Calculated properties

Compound  Case  Method  Remark  Quadrupole coupling eQVzz/h of ³⁵Cl [MHz]
4H-SiC  substitutional chlorine on the carbon site adjacent to substitutional scandium on the silicon site, 4H polytype, charge +1, spin 1/2, on the quasi-cubic site of C and the quasi-cubic site of Si, about Cs symmetry, nucleus: Cl with 3 Si at 2.24 to 2.53 Å and 1 Sc at 2.49 Å, part of the defect, 2.53 Å from the atom with the most spin  r²SCAN on HSE06 geometries  the sign means little, as η is near 1  15.6